1. Na3LuBr6 [P-31c, no. 163]: r2SCAN+rVV10 electron DOS effective mass 5.0 m0, NC (300 K) 2.8e+20 cm^-3, energy separation to the next conduction band 0.00 eV, effective mass of holes 4.5 m0, density-of-states mass md* for holes 4.8 m0, Nv at 300 K 2.6e+20 cm^-3
2. Sr2PrPaBi4 [P2/m]: r2SCAN+rVV10 electron DOS effective mass 2.2 m0, NC (300 K) 8.4e+19 cm^-3, energy separation to the next conduction band 0.01 eV, effective mass of holes 0.36 m0, density-of-states mass md* for holes 0.62 m0, Nv at 300 K 1.2e+19 cm^-3
3. BaNiP2O7 [P-1, no. 2]: r2SCAN+U electron DOS effective mass 23 m0, NC (300 K) 2.7e+21 cm^-3, E(next same-spin CB) − E(lowest CB) 0.13 eV, effective mass of holes 42 m0, density-of-states mass md* for holes 21 m0, Nv at 300 K 2.4e+21 cm^-3
4. RbCaUBr6 [P-31c, no. 163]: r2SCAN+U electron DOS effective mass 8.6 m0, NC (300 K) 6.3e+20 cm^-3, E(next same-spin CB) − E(lowest CB) 0.00 eV, energy separation to the opposite-spin conduction band minimum 0.51 eV, density-of-states mass md* for holes 30 m0, Nv at 300 K 4.1e+21 cm^-3
5. Na2LiIrO4 [P2/m, no. 10]: r²SCAN electron DOS effective mass 6.5 m0, NC (300 K) 4.2e+20 cm^-3, E(next same-spin CB) − E(lowest CB) 0.08 eV, effective mass of holes 2.7 m0, density-of-states mass md* for holes 2.4 m0, Nv at 300 K 9.3e+19 cm^-3
6. FeI2Br [Imm2, no. 44]: r2SCAN+U+rVV10 electron DOS effective mass 3.0 m0, NC (300 K) 1.3e+20 cm^-3, E(next same-spin CB) − E(lowest CB) 0.19 eV, effective mass of holes 0.77 m0, density-of-states mass md* for holes 3.4 m0, Nv at 300 K 1.6e+20 cm^-3
7. YSe2 [P2_1/c, no. 14]: r²SCAN electron DOS effective mass 0.42 m0, NC (300 K) 6.7e+18 cm^-3, energy separation to the next conduction band 0.62 eV, effective mass of holes 0.16 m0, density-of-states mass md* for holes 1.9 m0, Nv at 300 K 6.6e+19 cm^-3
8. GdMoO4F [P21/c]: r²SCAN electron DOS effective mass 6.6 m0, NC (300 K) 4.3e+20 cm^-3, E(next same-spin CB) − E(lowest CB) 0.00 eV, effective mass of holes 4.3 m0, density-of-states mass md* for holes 5.2 m0, Nv at 300 K 3e+20 cm^-3
9. RbAgMoO4 [P2_1/m, no. 11]: r²SCAN electron DOS effective mass 4.7 m0, NC (300 K) 2.5e+20 cm^-3, energy separation to the next conduction band 0.34 eV, effective mass of holes 8.7 m0, density-of-states mass md* for holes 16 m0, Nv at 300 K 1.5e+21 cm^-3
10. AuScS2 [C2/c, no. 15]: r²SCAN electron DOS effective mass 1.0 m0, NC (300 K) 2.7e+19 cm^-3, energy separation to the next conduction band 0.53 eV, effective mass of holes 0.70 m0, density-of-states mass md* for holes 1.2 m0, Nv at 300 K 3.4e+19 cm^-3
11. PbGaIO6 [P312, no. 149]: r²SCAN electron DOS effective mass 0.53 m0, NC (300 K) 9.6e+18 cm^-3, energy separation to the next conduction band 2.83 eV, effective mass of holes 0.70 m0, density-of-states mass md* for holes 1.1 m0, Nv at 300 K 3e+19 cm^-3
12. KMnF3 [Pnma, no. 62]: r2SCAN+U electron DOS effective mass 0.52 m0, NC (300 K) 9.5e+18 cm^-3, E(next same-spin CB) − E(lowest CB) 1.48 eV, effective mass of holes 12 m0, density-of-states mass md* for holes 31 m0, Nv at 300 K 4.3e+21 cm^-3
13. Sm3Re2O9 [P-1, no. 2]: r²SCAN electron DOS effective mass 3.3 m0, NC (300 K) 1.5e+20 cm^-3, energy separation to the next conduction band 0.34 eV, effective mass of holes 4.5 m0, density-of-states mass md* for holes 4.8 m0, Nv at 300 K 2.6e+20 cm^-3
14. Sr2NbMoO6 [P2_1/c, no. 14]: r2SCAN+U electron DOS effective mass 1.8 m0, NC (300 K) 6.2e+19 cm^-3, E(next same-spin CB) − E(lowest CB) 0.51 eV, effective mass of holes 2.3 m0, density-of-states mass md* for holes 3.9 m0, Nv at 300 K 2e+20 cm^-3
15. SrCaCo(PO4)2 [P-1, no. 2]: r2SCAN+U electron DOS effective mass 23 m0, NC (300 K) 2.8e+21 cm^-3, E(next same-spin CB) − E(lowest CB) 0.07 eV, density-of-states mass md* for holes 16 m0, Nv at 300 K 1.7e+21 cm^-3, VB1–VB2 splitting in the spin channel of the VBM 0.08 eV
16. Li2BaCaAs2 [P-3m1, no. 164]: r²SCAN electron DOS effective mass 1.4 m0, NC (300 K) 4.2e+19 cm^-3, energy separation to the next conduction band 1.26 eV, effective mass of holes 0.30 m0, density-of-states mass md* for holes 0.36 m0, Nv at 300 K 5.4e+18 cm^-3
17. Rb4Y3SbS8 [R-3m, no. 166]: r2SCAN+rVV10 electron DOS effective mass 1.1 m0, NC (300 K) 2.9e+19 cm^-3, energy separation to the next conduction band 0.00 eV, effective mass of holes 1.2 m0, density-of-states mass md* for holes 5.1 m0, Nv at 300 K 2.9e+20 cm^-3
18. K2AgIn3F12 [R-3m, no. 166]: r²SCAN electron DOS effective mass 0.60 m0, NC (300 K) 1.2e+19 cm^-3, energy separation to the next conduction band 3.06 eV, density-of-states mass md* for holes 33 m0, Nv at 300 K 4.7e+21 cm^-3, energy offset between the first and second valence bands 0.00 eV
19. BaAu2SiS4 [I222]: r2SCAN+rVV10 electron DOS effective mass 0.34 m0, NC (300 K) 4.9e+18 cm^-3, energy separation to the next conduction band 1.82 eV, effective mass of holes 0.47 m0, density-of-states mass md* for holes 0.58 m0, Nv at 300 K 1.1e+19 cm^-3
20. Cs2NaTmBr6 [Fm-3m, no. 225]: r2SCAN+rVV10 electron DOS effective mass 3.5 m0, NC (300 K) 1.6e+20 cm^-3, energy separation to the next conduction band 0.00 eV, effective mass of holes 1.8 m0, density-of-states mass md* for holes 6.8 m0, Nv at 300 K 4.5e+20 cm^-3
21. Bi3SbSe3 [P21/m]: r2SCAN+rVV10 electron DOS effective mass 1.2 m0, NC (300 K) 3.3e+19 cm^-3, energy separation to the next conduction band 0.00 eV, effective mass of holes 0.21 m0, density-of-states mass md* for holes 0.30 m0, Nv at 300 K 4e+18 cm^-3
22. C11H9BrN4S [Pc, no. 7]: r2SCAN+rVV10 electron DOS effective mass 6.6 m0, NC (300 K) 4.3e+20 cm^-3, energy separation to the next conduction band 0.00 eV, effective mass of holes 13 m0, density-of-states mass md* for holes 14 m0, Nv at 300 K 1.3e+21 cm^-3
23. full-Heusler Na2TlSb: r2SCAN+rVV10 electron DOS effective mass 0.40 m0, NC (300 K) 6.4e+18 cm^-3, energy separation to the next conduction band 0.51 eV, effective mass of holes 0.28 m0, density-of-states mass md* for holes 3.4 m0, Nv at 300 K 1.6e+20 cm^-3
24. CaHgCdF6 [P4_2nm, no. 102]: r²SCAN electron DOS effective mass 0.57 m0, NC (300 K) 1.1e+19 cm^-3, energy separation to the next conduction band 0.92 eV, effective mass of holes 3.6 m0, density-of-states mass md* for holes 14 m0, Nv at 300 K 1.3e+21 cm^-3